First-principles data

When tetragonal Ba2Gd2Co6B6Br (space group I4/mmm) is calculated with r2SCAN meta-GGA, the atomic volume is 14.9 A^3/atom.